crystal	symmetry	case	functional	remark	result
monoclinic O$_{3}$SSc$_{4}$Se$_{2}$	C2	(100) slab, 17.5 Å thin film	r²SCAN+D3(BJ)	doubtful: the cells may differ in a second way, such as a distortion that only some of them made, so their differences needn't come from the stated change	electron affinity (EA) 3.13 eV
2H-MoTe$_{2}$	P6$_{3}$/mmc	Fe$_{Mo}$ center, substitution level 1/8	r²SCAN+rVV10	-	substitution energy E$_{sub}$ 1.80 eV
K3TaNb2O9	Amm2	neutral H interstitial, 30-atom cell	SCAN	-	theoretical widest band gap in the vicinity of the Fermi level 2.219 eV; theoretical occupied-unoccupied gap 0.000 eV
TaW	-	slab model of the (100) surface, slab thickness of about 11 Å	rev-vdW-DF2	-	workfunction 4.27 eV
monoclinic As$_{2}$In$_{4}$NP	Cm	-	PET-OMat-S (machine-learned potential)	-	average volume per atom 24.9 Å^3/atom
orthorhombic Al$_{3}$CoRu$_{2}$	Cmmm	V$_{Ru}$ (q = 0) center, 24 atoms/cell	DFT (LDA)	doubtful	density of states N(E) averaged over approximately E$_{F}$ ± 0.4 eV 0.617 states/eV per atom
rhombohedral Al$_{3}$AsB$_{2}$P$_{4}$	R3m	B$_{Al}$ (q = 0) center (site 3 of 3), 40 atoms/cell	DFT-r2SCAN	-	average outward displacement of the defect's nearest neighbors -0.246 Å; max. displacement of host atoms 0.274 Å
tetragonal Hf$_{4}$N$_{3}$	I4/mmm	(100) slab, 9.0 Å thin film	DFT-r2SCAN	-	mean distance to the closest neighbouring atom 2.200 Å; slab thickness d between the centres of the outermost atoms 6.976 Å; shortest nearest-neighbor distance 2.140 Å
IrRu$_{2}$	-	slab model of the (0001) surface, ~13 Å thick ({111} of the parent cubic lattice)	PW91	-	workfunction 5.19 eV
BiSb3Se3Te3	Cm	sheet, 2 layers	PBE+D3	-	electron band mass 0.12 m0
trigonal Ge$_{3}$SiSn$_{2}$	P3m1	Ge$_{i}$ (q = 0) center, 24-site supercell, all Δμ = 0 relative to the elemental phases	DFT-r2SCAN	-	formation enthalpy 3.04 eV
monoclinic ordered Cd$_{0.5}$Hg$_{0.5}$S	Cm	+0.8% biaxial strain in the (10$\bar{1}$0) plane	HSEsol	-	theoretical widest band gap in the vicinity of the Fermi level 1.048 eV; theoretical occupied-unoccupied gap 1.048 eV